Calculated properties

1. Li4SiO4 (P-43m): HSE06 ΔHf -2.26 eV per atom; vs lab value: Li4SiO4 (P21/m): formation enthalpy -556.9 kcal/mol (298 K)
2. rhombohedral AlCu2Sr (R-3m): GGA-PBE crystal density 4.65 g/cm^3, energy relative to competing phases -23 meV per atom, atomization energy per atom 3.27 eV per atom, electronic DOS g(EF) 0.48 per eV per atom
3. MnGe3O7 (R-3): r2SCAN+U+rVV10 maximum on-site magnetic moment 4.20 μB, saturation magnetisation μ_0M_s 0.00 T, ferromagnetic stabilization energy relative to the lowest competing magnetic order -2 meV per magnetic atom
4. orthorhombic Cs2KMnO4 (Pmn2_1): r2SCAN+U (remark: the magnetic order is undecided) magnetic moment 0.00 μB/atom
5. monoclinic AuLaO3 (P2/c): HSE06 magnetic moment 0.00 μB/atom
6. rhombohedral AcBaHfO6Sc (R3): HSE06 calculated direct band gap 5.63 eV, crystal density 8.02 g/cm^3
7. cubic Cu3Gd3Sb4 (I-43d): r2SCAN+rVV10 magnetic moment 0.70 μB/atom
8. orthorhombic copper(II) bromide (Pbca): r2SCAN+rVV10 magnetic moment 0.00 μB/atom
9. α-lead dioxide (Pbcn): GGA-PBE bulk modulus B0 104 GPa; vs lab value: bulk modulus 141 GPa (II)
10. tetragonal Cr2Os2V (I4/mmm): GGA-PBE bulk modulus B0 291 GPa
11. tetragonal B4Ir4Sr (I4/m): r²SCAN atomic volume 13.2 Å^3/atom
12. CdZnTe2 (I-42d): r²SCAN calculated band gap 1.39 eV
13. monoclinic ClO3RbU (P2_1/m): r²SCAN crystal density 5.30 g/cm^3, energy relative to competing phases -37 meV per atom, atomization energy per atom 5.60 eV per atom
14. monoclinic CLa2Mn2Si2 (C2/m): r²SCAN ΔHf -0.56 eV per atom
15. orthorhombic Cl2FORu (Immm): r2SCAN+rVV10 crystal density 3.41 g/cm^3, energy relative to competing phases 34 meV per atom, atomization energy per atom 3.71 eV per atom
16. NiPtO3 (R-3): GGA-PBE magnetic moment 0.00 μB/atom